Calculations on cyclo-C(CH<sub>2</sub>CH<sub>3</sub>)CH<sub>2</sub>CH<sub>2</sub>CHCH adsorbed on Ir(211) with rev-vdW-DF2 yield a shortest bond from adsorbate C to surface Ir of 2.12 Å and a longest C-C bond length within the adsorbate of 1.55 Å.